First-principles data

At the DFT (r2SCAN) level, the hydrogen interstitial (H_i) in the vicinity of the Si(001)–SiO2 interface (structural model 2) (1.2 Å into the Si from interface 1, bonded to 2 Si at charge +1, bonded to 1 O at charge -1) (remark: one site in one model; the H stays a proton, with its electrons on the stack's own atoms; the same calculation in HSE06 missed its lab check) shows a (0/-1) charge transition level above the Si VBM of 0.63 eV.